Computed values

With DFT (LDA), we obtain for Ti2Zr4B3C in C2 a D(E) averaged from about 0.2 eV below to about 0.2 eV above E$_F$ of 0.630 states/eV per atom.
With LDA (VWN), we obtain for GeIr in P2$_1$3 a D(E) averaged from about 0.2 eV below to about 0.2 eV above E$_F$ of 0.181 states/eV per atom.
Calculations on AgHfZn$_4$ in P6/mmm (at the lattice parameters of MgHfZn$_4$) with rev-vdW-DF2 yield a D(E) averaged from about 0.2 eV below to about 0.2 eV above E$_F$ of 0.394 states/eV per atom.
With DFT-HSE06, we obtain for SiTaV in Imma a D(E) averaged from about 0.2 eV below to about 0.2 eV above E$_F$ of 0.393 states/eV per atom.